First-principles data

1. Ba2LaZnTe2 in P-3m1: r2SCAN mass density 5.14 g/cc, energy relative to competing phases 243 meV atom⁻¹, cohesive energy per atom 3.62 eV/atom, DOS at the Fermi level 0.58 per eV per atom
2. Fe4CoNi in P3m1: r2SCAN mass density 8.18 g/cc, energy relative to competing phases 28 meV atom⁻¹, cohesive energy per atom 4.77 eV/atom, DOS at the Fermi level 0.74 per eV per atom